Compound  Space group  Case  Method  Remark  Result
zinc oxide (ZnO)  -  point defect Bᵢ, in the lowest-energy configuration along its migration path  r2SCAN meta-GGA  not checked against measurements  P_min (q = +3, E_F at VBM), lowest principal value of the elastic dipole tensor P_ij (P > 0 for expansion) 25.7 eV; intermediate principal double-force moment of the defect (elastic dipole, positive = expansive), charge +3, Fermi level at the top of the valence band 26.0 eV; largest principal value of the elastic dipole tensor in charge state +3 with the Fermi level at the VBM (positive for lattice expansion) 26.0 eV
rutile TiO₂ with 2 Ti replaced by Ga and 1 oxygen vacancy in a supercell of 8 formula units  -  lowest-energy arrangement considered, 0% biaxial epitaxial strain, (001) film, space group Cm, No. 8, ideal rutile axes ordered a ≤ b  PBEsol on r²SCAN+rVV10 geometries  this method missed its lab check  a-axis high-frequency permittivity ε_∞ 6.11; ion-clamped dielectric constant along b 6.11; ε_∞ (E ∥ c) 7.01
α-cristobalite SiO2(101) with 4.9 single silanols per nm²  -  C atom (in C7H12HfNS; bonded to H, 2 C and Hf; one of 5 alike) of the adsorbed product of the step O-Hf(C5H5)(NMe2)2* + H2S → O-Hf(C5H5)(NMe2)(SH)* + HNMe2 (earlier: HfCp(NMe2)3 binds at O-H and loses NMe2 as HNMe2), coverage 0.61 per nm²  r²SCAN ΔSCF on r²SCAN+rVV10 geometries  not checked against measurements; the product may have lower forms  C 1s binding energy shift relative to C bonded to H, 2 C and Hf in gas-phase HfCp(NMe2)3 0.46 eV; initial-state part of the C 1s shift (relative to C bonded to H, 2 C and Hf in gaseous HfCp(NMe2)3) 0.95 eV; final-state (screening) part of the C 1s shift (relative to C bonded to H, 2 C and Hf in gaseous HfCp(NMe2)3) -0.49 eV
amorphous Si3N4 with 4.3 NH2 and 4.3 NH per nm²  -  HfCl4 adsorbed on a full inhibitor layer of butanoic acid (bound by nPrCOOH + NH2* → C4H7O2* + NH3; 4.3 per nm²), less one molecule per cell,, 1.16 nm² cell  transition-state theory on rev-vdW-DF2//r²SCAN+rVV10  not checked against measurements; one patch of a glass that a learned potential made; the slab has a lower form; with estimated vibrations  Arrhenius activation energy of molecular desorption at 250 °C 1.25 eV; log10 of the rate constant for non-dissociative desorption in s⁻¹ at 150 °C 2.9; log10 of the rate constant for non-dissociative desorption in s⁻¹ at 250 °C 5.8; log10 of the rate constant for non-dissociative desorption in s⁻¹ at 350 °C 7.7
monoclinic P21/c ZrO₂ co-doped with Zn (3.12%) and Mo (3.12%) on the cation sublattice  -  fully relaxed, single Zr₃₀ZnMoO₆₄ SQS  HSE06 hybrid DFT  -  mean static relative permittivity at constant strain 20.3; lowest principal static κ at fixed strain 16.9; intermediate principal clamped static permittivity ε^S 21.1; largest principal static ε_r at constant strain 23.0
zinc-blende GeSi  F-43m  P on Si's site, ordered model, charge +1, no free-carrier scattering, 1e20 defects/cm³, 300 K, relaxation-time approximation  r²SCAN + T-matrix and Boltzmann transport  this method missed its lab check on dopants that give free carriers; the real, disordered material conducts heat much less well  cut-off frequency below which phonon modes account for 50% of the lattice heat conduction 2.0 THz; phonon mean free path Λ corresponding to a normalized cumulative thermal conductivity of 50% 840 nm
substitutional Mg impurity at a lattice site 1.2 Å beneath the (110) surface of Cu  -  -  r²SCAN+rVV10 on rescaled rev-vdW-DF2 geometries  the same calculation in rev-vdW-DF2 missed its lab check on pure metals  E_sub (Mg replacing Cu, solid Mg and Cu as references) -0.12 eV; segregation energy E_seg with respect to the same type of site at a depth of 3.7 Å (negative if this site is favoured) -0.21 eV
F on O's site in amorphous InGaZnO4 of low density (4.75 g/cm³)  -  mean over sites, Fermi level at the conduction band minimum, against ½F2 and ½O2  DD-PBE0  a learned potential made the glass; not checked against measurements  E_form, charge state +1 -0.01 eV
c-[CCHCHCHCHCH]* + O* → c-[CCCHCHCHCH]* + OH* on Ir(211)  -  -  r²SCAN+rVV10//rev-vdW-DF2  not checked against measurements  ΔE of reaction with adsorbates at infinite separation 0.37 eV
one Ti atom on substrate-free monolayer 1H-MoTe₂ with one vacant Mo site  -  -  HSE06+rVV10 on r²SCAN+rVV10 geometries  not checked against measurements; the top is a crossing of two electronic states; a trap on the path costs more to leave; leaving the opening costs more  through-plane migration barrier across the sheet from the landing site 0.07 eV
adsorbed Zn cluster of size n = 5 on Ru(0001)  -  most stable of the structures adsorbed flat  r²SCAN+rVV10  -  smallest Zn-Zn separation within the cluster 2.62 angstrom; shortest bond length to surface Ru 2.55 angstrom; cluster charge by Bader (QTAIM) partitioning 0.69 e; total Hirshfeld spin moment of the cluster 0.0 μB; cluster–support adhesion energy, E_adh (gas-phase cluster fixed in the adsorbed geometry as reference, positive for binding) 9.98 eV
Si₄O₅N₂ in non-crystalline form  -  reaction Si-O + H2O → Si-OH + H-O of one molecule with one Si-O bond, at one 1.67 Å bond picked for a low product, with the attacked Si bonded to 3 O and 1 N, and the leaving O to 2 Si at an angle of 91° to the bond, in the product  r²SCAN+rVV10  a learned potential made the glass  Bader effective charge of the Si being attacked 3.23 e; net Bader charge on the departing O -1.46 e; AIM charge on the oxygen atom from the reactant molecule -1.46 e; Bader charge of the transferred hydrogen 0.65 e
a-HfO₂ slab with 6.7 surface OH per nm²  -  reaction O-H* + MoO2Cl2 → O-MoO2Cl* + HCl at a full inhibitor layer of (dimethylamino)trimethylsilane (bound by SiMe3(NMe2) + H* → SiC3H9* + C2H7N; 2.5 per nm²), cell footprint 1.19 nm², gas pressure set to 10 Pa  transition-state theory on r²SCAN+rVV10  not checked against measurements; an unconfirmed saddle; one patch of a glass that a learned potential made; with estimated vibrations  Arrhenius activation energy of the surface reaction starting from the adsorbed state at 400 °C 0.88 eV; log10(A / s⁻¹) for the reaction from the adsorbed state at 400 °C 13.2; lg(k/s⁻¹) for the reaction starting from the adsorbed state, 400 °C 6.6; lg of the reactive collision probability at the surface at 400 °C -2.6
NH₂NH adsorbed on Mo(110) already carrying 1.7 (CH₃)₃CN adsorbates per square nanometre  -  surface cell area 1.75 nm²  rev-vdW-DF2  -  shortest N–Mo bond length between adsorbate and surface 2.15 angstrom; nitrogen–hydrogen bond length in the adsorbate 1.03 angstrom; N-N bond length of the adsorbed species 1.46 angstrom
am-Ga₂O₃  -  O atom (neighbours Ga at 1.85 Å (which has 4 O), Ga at 1.89 Å (4 O), Ga at 1.96 Å (5 O); 3.46 Å from the defect) at an O vacancy holding one H (charge 0; as H on metal; the missing O was bonded to 3 Ga; nearest metals Ga at 1.6 Å, Ga at 2.0 Å, Ga at 2.1 Å, Ga at 3.3 Å and Ga at 3.4 Å)  LAK on r²SCAN geometries  a learned potential made the glass; this form is never the stable one in HSE06  spin-up minus spin-down s-electron count in the atomic PAW sphere 0.006 electrons; on-site p spin magnetisation within the PAW radius 0.037 electrons
vacancy-compensated Lu-doped HfO₂ (monoclinic, P21/c) with 18.8% Lu on cation sites and 4.69% vacancies on O sites  -  fully relaxed, single Hf₂₆Lu₆O₆₁ SQS  HSE06 hybrid DFT  not checked against measurements  ⟨ε_∞⟩ 4.09
reaction (Cp)* → cyclo[CCHCHCHCH]* + H* on Al-terminated θ-CuAl2(001)  -  -  r²SCAN+rVV10//rev-vdW-DF2  not checked against measurements  ΔE of reaction with adsorbates at infinite separation -0.12 eV
reaction Ni(iPr-dad)2(g) + 3 Al(CH3)3(g) → NiAl3(s) + 6 CH3CCH(g) + 3/2 C2H2(g) + 4 HCN(g) + 14 H2(g)  -  iPr-dad: 1,4-diisopropyl-1,4-diazabutadiene  r²SCAN+rVV10//rev-vdW-DF2  this method missed its lab check, putting depositions too far uphill  ΔE_el for the reaction 27.52 eV; reaction Gibbs energy at 200 °C with all gaseous species at partial pressures of 1 bar 10.17 eV; reaction Gibbs energy at 300 °C with all gaseous species at partial pressures of 1 bar 7.25 eV; reaction Gibbs energy at 400 °C with all gaseous species at partial pressures of 1 bar 4.32 eV
gaseous GeOBr2⁻  -  doublet, anion of: dibromooxogermanium  ωB97X-D3(BJ)  -  ZPE 0.110 eV
gas-phase reaction Cu(thd)2 + HF → CuF(thd) + Hthd  -  thd: 2,2,6,6-tetramethyl-3,5-heptanedionato  r²SCAN-D4//ωB97M-V  not checked against measurements; the saddle lies below the separated products; the barrier from the reactants' complex may be much higher  single-step enthalpy of the transition state relative to separated reactants at 298 K 1.3 kJ mol⁻¹
fluorinated (110)-oriented rutile SnO₂ with a surface fluorine concentration of 9.3 atoms nm⁻²  -  reaction Sn(HCOO)* + 3 F* → Sn vacancy + SnF3(HCOO)(g) at a top Sn atom (originally bonded to 5 O and 1 F), 1.29 nm² surface cell  HSE06-D3(BJ)//r²SCAN+rVV10  not checked against measurements; a state may be metastable; sensitive to the slab's thickness  energy change on desorption of the etch product 5.40 eV
amorphous oxide with a metal composition of In:Ga:Zn = 1:3:6  -  O atom (bonded to 3 Zn; 3.59 Å from the defect) at an O vacancy holding one H (charge +1; as H on metal; the missing O was bonded to 2 Ga and 1 Zn; nearest metals Ga at 1.8 Å, Zn at 2.3 Å, Ga at 2.3 Å, Zn at 3.1 Å and Ga at 3.1 Å)  LAK on r²SCAN geometries  such values missed their lab check; a learned potential made the glass  C_Q (e²qQ/h) of ¹⁷O 4.27 MHz
ion-pair dissociation of gaseous CaBr into Ca⁺ and Br⁻ by electron impact  -  -  ωB97M-V//ωB97X-D3(BJ)  not checked against measurements  thermodynamic energy threshold E_thr at 0 K 6.28 eV
gaseous IrF2⁺  -  quintet, cation of: iridium difluoride  r²SCAN-D4//ωB97X-D3(BJ)  the singlet is spin-contaminated, so the true gap may differ much  singlet energy relative to the quintet (without ZPE) 0.66 eV